Relaxed structures from a DFT study of the As vacancy at the Ga core of the perfect 60° dislocation in GaAs (F-43m)

They can include metastable forms and reference structures, such as a clean host or a free molecule. Learned potentials proposed many of the starting structures, and made any amorphous part.

The defect in the dipole's cell (As287Ga288, charge +3), relaxed in r2SCAN:
575
Lattice="18.9511 -19.7375 -0.8986 22.6495 19.7375 0.508 0 0 16.0337" pbc="T T T"
As 22.973 -3.716 0
Ga 18.317 -2.88 -0.007
Ga 25.236 -2.819 -0.013
Ga 23.163 -6.179 0.138
As 16.089 -3.759 0.084
As 20.662 -16.859 0.214
Ga 23.039 -16.038 0.21
As 23.186 -13.572 0.239
As 25.573 -10.314 0.233
Ga 20.926 -9.456 0.224
As 20.864 -6.995 0.162
As 27.87 -6.997 0.208
Ga 16.262 -6.197 0.224
Ga 16.172 -16.001 0.273
As 16.292 -13.558 0.331
Ga 25.547 -12.807 0.254
Ga 18.596 -12.731 0.269
As 18.625 -10.28 0.269
Ga 27.917 -9.55 0.275
Ga 30.277 -6.675 0.314
Ga 14.07 -9.478 0.389
As 14.009 -7.059 0.393
Ga 11.642 -3.022 0.421
As 11.138 -0.647 0.389
As 11.785 -10.285 0.515
Ga 9.475 -6.371 0.625
Ga 33.674 -2.551 0.586
As 7.162 -7.05 0.73
As 9.47 -3.991 0.749
As 40.463 -0.428 0.672
As 33.642 -0.16 0.749
Ga 36.058 0.539 0.704
As 36.505 2.938 0.845
Ga 5.181 -2.861 0.88
Ga 32.136 3.984 1.013
Ga 34.448 7.051 0.964
As 5.72 -0.446 1.079
Ga 8.142 0.318 1.069
Ga 1.234 0.445 1.054
As 8.827 2.731 1.141
As 29.901 3.106 1.143
As 32.132 6.367 1.062
Ga 27.561 7.079 1.242
Ga 29.815 10.283 1.168
Ga 11.353 3.422 1.263
As 11.314 5.978 1.251
Ga 13.649 6.883 1.328
As 13.663 9.414 1.281
As 27.523 9.496 1.26
Ga 25.34 13.587 1.345
Ga 25.428 3.759 1.408
As 18.4 6.15 1.407
As 25.31 6.198 1.352
Ga 20.704 6.983 1.403
As 20.669 9.444 1.38
Ga 16.011 10.234 1.355
Ga 22.975 10.284 1.355
As 16.102 12.732 1.365
As 23.032 12.738 1.387
Ga 18.465 13.557 1.408
As 25.515 16.037 1.426
As 14.439 -0.551 1.538
As 16.244 2.829 1.457
As 23.198 2.873 1.497
Ga 18.541 3.684 1.486
As 18.674 16.022 1.477
Ga 21.052 16.876 1.475
As 21.341 -0.437 1.739
As 28.286 -0.319 1.73
Ga 16.663 0.381 1.661
Ga 23.582 0.441 1.731
As 19.498 -3.72 2.019
As 26.505 -3.696 2.042
Ga 21.759 -2.874 1.977
Ga 14.924 -2.934 2.07
Ga 30.31 0.909 2.055
Ga 19.564 -16.017 2.229
Ga 22.045 -12.742 2.246
As 22.085 -10.275 2.232
Ga 24.41 -9.476 2.233
As 17.415 -7.015 2.228
As 24.366 -6.993 2.16
Ga 19.688 -6.173 2.159
Ga 26.688 -6.188 2.231
As 17.227 -16.868 2.267
As 19.717 -13.561 2.267
As 29.111 -10.358 2.305
Ga 17.484 -9.459 2.279
Ga 15.191 -12.719 2.351
As 15.2 -10.289 2.379
As 31.511 -6.966 2.388
Ga 12.868 -6.265 2.415
As 12.744 -3.855 2.404
Ga 10.64 -9.518 2.542
Ga 33.913 -6.169 2.455
As 10.613 -7.123 2.601
As 34.163 -3.673 2.628
Ga 36.607 -2.842 2.628
Ga 28.621 -2.613 2.554
As 37.032 -0.406 2.705
Ga 39.415 0.44 2.692
Ga 6.077 -6.21 2.759
Ga 8.463 -3.101 2.795
Ga 32.608 0.768 2.818
As 6.162 -3.781 2.86
Ga 35.481 3.814 2.876
As 35.546 6.229 2.949
As 33.182 3.119 2.988
As 9.052 -0.735 3.096
As 2.292 -0.416 3.054
Ga 4.669 0.43 3.083
As 5.216 2.856 3.112
Ga 7.659 3.599 3.141
Ga 30.998 7.124 3.091
As 30.965 9.521 3.149
Ga 28.765 3.913 3.167
As 7.757 6.092 3.167
As 28.721 6.315 3.226
Ga 10.136 6.843 3.239
As 12.663 2.692 3.306
Ga 12.499 10.208 3.293
Ga 26.395 10.306 3.281
As 26.428 12.739 3.333
Ga 13.14 0.222 3.42
As 26.595 2.933 3.413
Ga 14.98 3.62 3.42
As 14.876 6.108 3.358
As 21.876 6.166 3.411
Ga 17.202 6.953 3.4
Ga 24.154 7.014 3.36
As 17.183 9.434 3.372
As 24.111 9.46 3.351
Ga 19.513 10.259 3.386
As 19.585 12.726 3.412
Ga 21.918 13.567 3.403
Ga 24.459 16.89 3.448
As 19.754 2.861 3.513
Ga 22.022 3.713 3.487
As 22.123 16.023 3.474
As 17.885 -0.448 3.712
Ga 20.136 0.416 3.703
Ga 27.023 0.529 3.723
As 24.815 -0.428 3.759
As 22.968 -3.719 4.012
Ga 18.318 -2.879 4.001
Ga 25.248 -2.863 4.042
As 16.089 -3.758 4.092
As 20.664 -16.857 4.226
Ga 23.042 -16.032 4.221
As 23.192 -13.565 4.249
As 25.597 -10.292 4.244
Ga 20.922 -9.458 4.235
As 20.861 -6.998 4.171
As 27.934 -6.954 4.235
Ga 16.262 -6.196 4.232
Ga 23.16 -6.182 4.153
As 30.345 -3.449 4.186
Ga 16.15 -16.019 4.283
As 16.284 -13.571 4.34
Ga 25.553 -12.787 4.265
Ga 18.589 -12.738 4.278
As 18.622 -10.285 4.278
Ga 27.94 -9.486 4.29
Ga 30.248 -6.028 4.303
Ga 14.07 -9.476 4.398
As 14.009 -7.057 4.401
Ga 11.64 -3.022 4.427
As 11.137 -0.647 4.397
As 11.786 -10.282 4.524
Ga 32.964 -2.662 4.543
Ga 9.475 -6.372 4.633
As 7.162 -7.051 4.738
As 40.464 -0.429 4.689
Ga 35.977 0.48 4.717
As 9.469 -3.992 4.757
As 33.548 -0.269 4.766
Ga 5.182 -2.861 4.891
As 36.482 2.893 4.856
Ga 32.14 3.99 5.027
Ga 34.449 7.055 4.976
As 5.722 -0.447 5.088
Ga 8.143 0.319 5.079
Ga 1.234 0.446 5.067
As 29.909 3.111 5.149
As 32.134 6.372 5.073
As 8.828 2.732 5.151
Ga 27.562 7.078 5.249
Ga 29.814 10.282 5.176
Ga 11.353 3.424 5.274
As 11.314 5.979 5.265
Ga 13.65 6.882 5.346
As 13.67 9.407 5.317
As 27.523 9.495 5.268
Ga 25.43 3.756 5.414
As 18.4 6.152 5.417
As 25.311 6.196 5.357
Ga 20.703 6.985 5.41
As 20.668 9.446 5.391
Ga 16.01 10.252 5.369
Ga 22.973 10.285 5.362
As 16.075 12.748 5.389
As 23.033 12.739 5.398
Ga 18.446 13.551 5.42
Ga 25.34 13.587 5.356
As 25.516 16.037 5.438
As 14.437 -0.551 5.545
As 16.243 2.83 5.466
As 23.2 2.868 5.5
Ga 18.54 3.686 5.493
As 18.692 16.013 5.524
Ga 21.059 16.873 5.5
As 21.348 -0.438 5.742
Ga 16.66 0.382 5.669
Ga 23.597 0.433 5.722
As 28.272 -0.344 5.764
As 19.496 -3.721 6.026
Ga 21.759 -2.875 5.988
As 26.574 -3.661 6.058
Ga 14.921 -2.934 6.076
Ga 28.906 -2.758 6.135
Ga 30.276 0.91 6.074
Ga 19.556 -16.019 6.237
As 22.088 -10.274 6.24
Ga 24.414 -9.466 6.237
As 17.413 -7.016 6.236
As 24.371 -6.986 6.17
Ga 19.686 -6.174 6.166
Ga 26.685 -6.143 6.206
As 17.217 -16.874 6.274
As 19.715 -13.563 6.275
Ga 22.044 -12.74 6.253
As 29.114 -10.334 6.31
Ga 17.482 -9.46 6.287
As 31.469 -6.885 6.324
Ga 15.188 -12.722 6.359
As 15.199 -10.292 6.387
Ga 12.868 -6.265 6.423
As 12.742 -3.854 6.41
Ga 33.849 -6.121 6.474
As 34.027 -3.634 6.545
Ga 10.64 -9.517 6.551
As 10.613 -7.122 6.61
Ga 36.483 -2.844 6.6
As 36.997 -0.421 6.71
Ga 39.388 0.434 6.696
Ga 6.078 -6.21 6.767
Ga 8.465 -3.101 6.804
Ga 32.575 0.754 6.814
As 6.164 -3.781 6.869
Ga 35.474 3.805 6.88
As 33.18 3.102 6.995
As 35.545 6.221 6.956
As 9.054 -0.735 7.105
As 2.295 -0.417 7.064
Ga 4.671 0.432 7.092
As 5.218 2.859 7.121
Ga 7.662 3.608 7.15
Ga 30.997 7.126 7.1
Ga 28.76 3.912 7.168
As 7.761 6.102 7.174
As 28.72 6.314 7.235
Ga 10.138 6.866 7.247
As 30.965 9.523 7.158
As 12.665 2.694 7.315
Ga 12.477 10.304 7.277
Ga 26.396 10.305 7.289
As 26.429 12.738 7.342
Ga 13.142 0.223 7.43
As 26.591 2.931 7.417
Ga 14.981 3.622 7.431
As 14.878 6.11 7.372
As 21.876 6.166 7.416
Ga 17.202 6.96 7.409
Ga 24.152 7.02 7.361
As 17.18 9.44 7.383
As 24.111 9.464 7.356
Ga 19.511 10.261 7.397
As 19.577 12.727 7.424
Ga 21.911 13.564 7.413
As 19.752 2.862 7.519
Ga 22.02 3.713 7.487
As 22.128 16.019 7.493
Ga 24.462 16.89 7.462
As 17.883 -0.448 7.716
Ga 20.134 0.417 7.701
Ga 27.014 0.52 7.7
As 24.803 -0.422 7.765
As 22.985 -3.711 8.013
Ga 18.31 -2.88 8.004
Ga 25.274 -2.855 8.003
As 16.083 -3.76 8.098
As 20.661 -16.858 8.232
Ga 23.04 -16.03 8.227
As 25.601 -10.284 8.249
Ga 20.923 -9.458 8.24
As 20.86 -6.997 8.177
As 27.946 -6.926 8.22
Ga 16.261 -6.197 8.24
Ga 23.157 -6.174 8.152
As 30.329 -3.43 8.194
Ga 16.142 -16.025 8.29
As 16.281 -13.575 8.348
As 23.194 -13.563 8.256
Ga 25.555 -12.779 8.271
Ga 18.587 -12.74 8.286
As 18.622 -10.286 8.286
Ga 27.94 -9.455 8.289
Ga 30.278 -5.995 8.294
Ga 14.069 -9.477 8.406
As 14.008 -7.058 8.41
Ga 11.643 -3.021 8.437
As 11.139 -0.647 8.406
As 11.786 -10.284 8.532
Ga 32.886 -2.707 8.533
Ga 9.476 -6.371 8.642
As 7.163 -7.05 8.747
As 40.453 -0.433 8.688
Ga 35.94 0.467 8.72
As 9.472 -3.991 8.766
As 33.517 -0.299 8.764
Ga 5.187 -2.86 8.899
As 36.474 2.881 8.861
Ga 32.141 3.988 9.028
Ga 34.449 7.053 8.981
As 5.725 -0.446 9.096
Ga 8.146 0.321 9.088
Ga 1.227 0.445 9.07
As 32.134 6.37 9.079
As 8.83 2.736 9.158
As 29.908 3.114 9.154
Ga 29.815 10.284 9.184
Ga 11.355 3.432 9.281
As 11.315 5.989 9.268
Ga 13.644 6.912 9.346
Ga 27.563 7.079 9.256
As 13.653 9.444 9.299
As 27.524 9.496 9.277
Ga 25.419 3.778 9.398
As 18.401 6.153 9.425
As 25.306 6.211 9.36
Ga 20.705 6.985 9.418
As 20.669 9.444 9.399
Ga 15.997 10.271 9.373
Ga 22.974 10.282 9.372
As 23.032 12.736 9.406
As 16.057 12.766 9.384
Ga 18.426 13.56 9.425
Ga 25.339 13.586 9.363
As 25.522 16.035 9.447
As 16.246 2.829 9.475
As 23.194 2.875 9.503
Ga 18.542 3.687 9.5
As 18.633 16.024 9.495
Ga 21.019 16.872 9.495
As 14.441 -0.551 9.554
As 21.333 -0.436 9.743
Ga 16.664 0.381 9.676
Ga 23.574 0.441 9.71
As 28.256 -0.325 9.753
As 19.486 -3.723 10.027
As 26.556 -3.657 10.048
Ga 21.743 -2.874 9.969
Ga 14.924 -2.934 10.087
Ga 28.878 -2.741 10.072
Ga 30.266 0.914 10.082
Ga 19.556 -16.019 10.243
As 22.088 -10.274 10.246
Ga 24.413 -9.466 10.239
As 17.412 -7.018 10.244
As 24.369 -6.986 10.17
Ga 19.684 -6.175 10.171
Ga 26.681 -6.141 10.179
As 17.217 -16.874 10.28
As 19.715 -13.563 10.282
Ga 22.044 -12.74 10.259
As 29.114 -10.331 10.307
Ga 17.481 -9.461 10.294
As 31.464 -6.88 10.334
Ga 15.187 -12.723 10.365
As 15.198 -10.292 10.395
Ga 12.869 -6.265 10.432
As 12.745 -3.854 10.421
Ga 33.845 -6.12 10.485
As 34.014 -3.631 10.545
Ga 10.641 -9.516 10.559
As 10.614 -7.122 10.619
Ga 36.473 -2.845 10.601
As 37 -0.423 10.705
Ga 39.39 0.433 10.698
Ga 6.078 -6.21 10.775
Ga 8.467 -3.101 10.812
Ga 32.575 0.756 10.799
As 6.166 -3.781 10.878
Ga 35.473 3.804 10.881
As 33.178 3.102 11
As 35.544 6.221 10.963
As 9.054 -0.735 11.114
As 2.293 -0.417 11.066
Ga 4.669 0.432 11.096
As 5.218 2.86 11.127
Ga 31 7.127 11.106
Ga 7.662 3.608 11.156
Ga 28.767 3.915 11.172
As 7.762 6.103 11.18
As 28.723 6.317 11.244
Ga 10.138 6.868 11.25
As 30.966 9.523 11.166
As 12.666 2.695 11.321
Ga 12.475 10.31 11.277
Ga 26.396 10.305 11.298
As 26.43 12.738 11.35
Ga 13.143 0.224 11.437
As 26.574 2.981 11.408
Ga 14.981 3.625 11.435
As 14.877 6.115 11.367
As 21.877 6.167 11.426
Ga 17.201 6.964 11.414
Ga 24.154 7.016 11.375
As 17.177 9.446 11.382
As 24.112 9.461 11.368
Ga 19.508 10.263 11.401
As 19.572 12.73 11.422
Ga 21.908 13.565 11.418
As 19.754 2.862 11.528
Ga 22.021 3.716 11.494
As 22.118 16.021 11.481
Ga 24.455 16.89 11.461
Ga 26.957 0.588 11.63
As 17.884 -0.449 11.728
Ga 20.133 0.417 11.71
As 24.777 -0.41 11.755
Ga 25.198 -2.85 11.946
As 22.938 -3.72 12.004
Ga 18.317 -2.88 12.015
As 16.089 -3.759 12.109
As 20.664 -16.858 12.237
Ga 23.042 -16.032 12.234
Ga 20.921 -9.46 12.247
As 20.858 -6.999 12.186
As 27.932 -6.948 12.203
Ga 16.263 -6.197 12.249
Ga 23.156 -6.182 12.152
As 30.33 -3.43 12.204
Ga 16.149 -16.019 12.297
As 23.193 -13.564 12.263
Ga 25.553 -12.785 12.277
Ga 18.588 -12.739 12.293
As 18.621 -10.286 12.293
As 25.597 -10.289 12.254
Ga 27.94 -9.481 12.289
Ga 30.238 -6.004 12.283
As 16.283 -13.571 12.355
Ga 14.071 -9.477 12.414
As 14.009 -7.058 12.419
Ga 11.644 -3.021 12.447
As 11.14 -0.646 12.414
As 11.786 -10.282 12.54
Ga 32.945 -2.655 12.539
Ga 9.476 -6.371 12.65
As 40.461 -0.431 12.689
Ga 35.985 0.48 12.72
As 7.163 -7.05 12.755
As 9.473 -3.991 12.775
As 33.558 -0.27 12.751
Ga 5.182 -2.861 12.905
As 36.481 2.894 12.866
Ga 32.143 3.99 13.032
Ga 34.45 7.055 12.988
As 5.72 -0.446 13.103
Ga 8.142 0.32 13.094
Ga 1.233 0.446 13.075
As 32.135 6.372 13.088
As 8.828 2.733 13.165
As 29.908 3.118 13.167
Ga 29.816 10.283 13.193
Ga 11.354 3.426 13.288
As 11.315 5.983 13.272
Ga 13.648 6.893 13.349
Ga 27.563 7.079 13.265
As 13.664 9.424 13.286
As 27.524 9.495 13.286
Ga 25.423 3.768 13.425
As 18.401 6.152 13.429
As 25.309 6.204 13.377
Ga 20.704 6.984 13.427
As 20.668 9.445 13.404
Ga 16.005 10.263 13.38
Ga 22.974 10.283 13.379
As 23.032 12.737 13.41
As 16.063 12.762 13.388
Ga 18.436 13.555 13.432
Ga 25.339 13.587 13.369
As 25.515 16.037 13.449
Ga 28.504 -2.59 13.535
As 16.245 2.83 13.481
As 23.194 2.878 13.516
Ga 18.542 3.686 13.508
As 18.662 16.019 13.478
Ga 21.041 16.874 13.495
As 14.44 -0.551 13.563
As 28.194 -0.197 13.688
Ga 16.663 0.382 13.686
Ga 23.572 0.446 13.716
As 21.335 -0.437 13.758
As 19.495 -3.721 14.044
As 26.43 -3.693 14.026
Ga 21.756 -2.873 13.994
Ga 30.302 0.901 14.043
Ga 14.925 -2.934 14.096
Ga 19.564 -16.017 14.25
Ga 24.41 -9.476 14.244
As 24.363 -6.994 14.182
Ga 19.687 -6.174 14.182
Ga 26.683 -6.184 14.157
As 17.227 -16.867 14.287
As 19.717 -13.561 14.29
Ga 22.045 -12.743 14.267
As 22.085 -10.276 14.254
As 29.111 -10.349 14.315
Ga 17.483 -9.46 14.303
As 17.415 -7.016 14.254
As 31.498 -6.916 14.295
Ga 15.189 -12.722 14.373
As 15.199 -10.292 14.403
Ga 12.869 -6.265 14.441
As 12.745 -3.854 14.43
Ga 33.894 -6.15 14.516
As 34.083 -3.646 14.52
Ga 10.641 -9.518 14.568
As 10.613 -7.123 14.627
Ga 36.57 -2.835 14.596
As 37.031 -0.405 14.714
Ga 39.417 0.44 14.705
Ga 6.077 -6.209 14.783
Ga 8.464 -3.101 14.82
Ga 32.614 0.743 14.781
As 6.163 -3.781 14.885
Ga 35.472 3.807 14.887
As 33.173 3.102 15.009
As 35.543 6.223 14.971
As 9.053 -0.735 15.12
As 2.292 -0.416 15.075
Ga 4.668 0.43 15.105
As 5.216 2.857 15.135
Ga 30.998 7.125 15.115
Ga 7.66 3.601 15.164
Ga 28.765 3.913 15.187
As 7.758 6.095 15.187
As 30.965 9.522 15.175
As 12.664 2.692 15.329
As 28.72 6.315 15.253
Ga 10.137 6.848 15.258
Ga 12.493 10.236 15.275
Ga 26.395 10.306 15.306
Ga 13.142 0.222 15.445
As 26.59 2.945 15.438
Ga 14.981 3.62 15.444
As 14.877 6.109 15.377
As 21.877 6.166 15.436
Ga 17.202 6.954 15.421
Ga 24.153 7.016 15.386
As 17.183 9.435 15.387
As 24.111 9.461 15.376
Ga 19.513 10.259 15.41
As 19.584 12.727 15.428
As 26.428 12.739 15.357
Ga 21.917 13.566 15.424
As 19.753 2.861 15.538
Ga 22.021 3.713 15.51
As 22.122 16.022 15.49
Ga 24.458 16.891 15.469
As 17.886 -0.448 15.738
Ga 20.136 0.418 15.726
Ga 26.963 0.533 15.697
As 24.769 -0.407 15.782
